Formula; Space group; experiment; Theory; Remark; Result
SrTa2Si4O14; Cm; -; DFT-HSE06; -; calculated direct band gap 5.46 eV
In₃O₃N; R3m; -; DFT-HSE06; -; "calculated direct band gap 1.10 eV; calculated energy gap including spin-orbit interaction 1.08 eV"
SrGa2O4; Pmmn; SrGa2O4 (phase not stated): optical gap = 4.7 eV (optical absorption); DFT-HSE06; -; "calculated direct band gap 4.86 eV; calculated energy gap including spin-orbit interaction 4.75 eV"
YCuZnAs₂; P3m1; -; DFT-HSE06; -; "calculated direct band gap 1.21 eV; calculated energy gap including spin-orbit interaction 0.46 eV; ρ 6.19 g/cm^3; decomposition energy (negative if stable) -27 meV/atom"
Zr₆CCl₁₂; R3̄; -; DFT-HSE06; -; calculated direct band gap 1.05 eV
ZnMn₂O₃; Imm2; -; r²SCAN+U; -; calculated direct band gap 0.88 eV
ZrV2O7; Pa-3; optical gap = 2.05 eV (ceramic, 298 K, UV-vis absorption); DFT-r2SCAN; -; calculated direct band gap 3.01 eV
CuCd2GaS4; Cm; -; DFT-HSE06; -; calculated direct band gap 1.14 eV
GdTaON2; Pna21; -; DFT-HSE06; -; calculated direct band gap 2.44 eV
TmSiO; P6₃mc; -; DFT-r2SCAN; 4f levels left out; calculated direct band gap 1.39 eV
TlLa₂VMo₂O₁₂; P1̄; -; DFT-r2SCAN; -; calculated direct band gap 2.70 eV
TaSb₃O₈; P1̄; -; r²SCAN+rVV10; -; calculated direct band gap 3.14 eV
Na₂ZnI₄; Pnma; -; r²SCAN+rVV10; -; calculated direct band gap 3.85 eV
Zn₂(SeO₃)F₂; Pnma; -; DFT-HSE06; -; "calculated direct band gap 6.12 eV; ρ 5.00 g/cm^3; decomposition energy (negative if stable) -14 meV/atom"
Mg₃Pd(OH)₆Cl₂; C2/m; -; DFT-HSE06; -; "calculated direct band gap 3.65 eV; calculated energy gap including spin-orbit interaction 3.58 eV"
tetragonal GeS2; I-42d; -; r²SCAN+rVV10; -; calculated direct band gap 3.10 eV
CaAl₂SiS₆; Cccm; -; DFT-HSE06; -; calculated direct band gap 4.38 eV
InGaF6; Fm-3m; -; HSEsol; -; "calculated direct band gap 6.69 eV; calculated energy gap including spin-orbit interaction 6.67 eV; ρ 4.10 g/cm^3; decomposition energy (negative if stable) 13 meV/atom"
Cs2FeO4; Pnma; -; DFT-r2SCAN; -; "calculated direct band gap 1.89 eV; calculated energy gap including spin-orbit interaction 1.88 eV"
Sr2Si5N8; Pmn21; optical gap = 4.4 eV (approximate, reflection spectrum); DFT-HSE06; -; "calculated direct band gap 4.50 eV; calculated energy gap including spin-orbit interaction 4.46 eV"
Ca4SnTe5; I4/mmm; -; DFT-HSE06; -; "calculated direct band gap 1.01 eV; calculated energy gap including spin-orbit interaction 0.87 eV"
NaAcS₂; I4₁/amd; -; DFT-HSE06; -; "calculated direct band gap 3.67 eV; calculated energy gap including spin-orbit interaction 3.49 eV"
LiAl₃SnSb₂; Imm2; -; DFT-r2SCAN; -; calculated direct band gap 1.19 eV
FeInO₃; Pnma; -; r²SCAN+U; -; calculated direct band gap 2.48 eV
AlVO₄; P1̄; -; DFT-HSE06; -; calculated direct band gap 4.78 eV
CuAu₂TaTe₄; P3₁; -; DFT-HSE06; -; calculated direct band gap 1.88 eV
BiTa₃O₉; Pc; -; DFT-HSE06; -; "calculated direct band gap 4.43 eV; calculated energy gap including spin-orbit interaction 4.18 eV; ρ 8.86 g/cm^3; decomposition energy (negative if stable) 19 meV/atom"
NiPtS₂Cl₂; R3̄m; -; DFT-HSE06; -; calculated direct band gap 2.77 eV
Cd₂AuGaTe₄; I4̄; -; DFT-HSE06; -; calculated direct band gap 0.82 eV
SnGe₂O₆; P4₂/mnm; -; DFT-HSE06; -; calculated direct band gap 3.21 eV
Cs₂CuO₂; Immm; -; r²SCAN+U; -; calculated direct band gap 0.58 eV
ZrAuAl; F4̄3m; -; DFT-HSE06; -; calculated direct band gap 0.86 eV